Simulation summary

1. LuCuSi [P63mc, #186], ε_biax = +3% in the (0001) plane: HSEsol D(E) averaged from about 0.2 eV below to about 0.2 eV above EF 0.097 states/eV per atom, strain energy Es 21.14 meV atom⁻¹, average in-plane stress (tensile positive) 6.530 GPa
2. Mg4YSc3Ir2 [Amm2, #38], ε_biax = -1.5% in the (010) plane: MS-B86bl D(E) averaged from about 0.2 eV below to about 0.2 eV above EF 0.570 states/eV per atom, strain energy Es 2.491 meV atom⁻¹, average in-plane stress (tensile positive) -1.188 GPa
3. CaAgSiGe2 [I4mm, #107]: r²SCAN D(E) averaged from about 0.2 eV below to about 0.2 eV above EF 0.222 states/eV per atom, direction-averaged Drude plasma frequency 5.530 eV, Drude plasma frequency for light polarized in the basal plane 6.603 eV, intraband plasma frequency ωp (E ∥ c) 2.135 eV, mean ρ0 × λ over crystal directions 18.72 10⁻¹⁶ Ω m², ρ0λ within the basal plane 13.60 10⁻¹⁶ Ω m²
4. YAu3B2 [P6/mmm]: GGA-PBEsol D(E) averaged from about 0.2 eV below to about 0.2 eV above EF 0.536 states/eV per atom, GH 52.29 GPa, Young's modulus (Voigt–Reuss–Hill average) 141.9 GPa, stiffness matrix element C11 214.7 GPa, stiffness matrix element C12 132.3 GPa, stiffness matrix element C13 138.8 GPa
5. ZrPtAg2 [Cmcm, #63], constrained to the ZrPtPd2 lattice: SOGGA D(E) averaged from about 0.2 eV below to about 0.2 eV above EF 0.791 states/eV per atom
6. SrAgIrGe2 [I-4m2, #119]: r²SCAN-L D(E) averaged from about 0.2 eV below to about 0.2 eV above EF 0.546 states/eV per atom
7. ScMo5 [C2/m], at 3 GPa: AM05 D(E) averaged from about 0.2 eV below to about 0.2 eV above EF 0.684 states/eV per atom
8. Ru3LiSi2 [P4/mmm, #123], constrained to the Ru3ZnSi2 lattice: r²SCAN D(E) averaged from about 0.2 eV below to about 0.2 eV above EF 0.678 states/eV per atom, direction-averaged Drude plasma frequency 6.515 eV, Drude plasma frequency for light polarized in the basal plane 7.523 eV, intraband plasma frequency ωp (E ∥ c) 3.764 eV, mean ρ0 × λ over crystal directions 7.667 10⁻¹⁶ Ω m², ρ0λ within the basal plane 5.988 10⁻¹⁶ Ω m²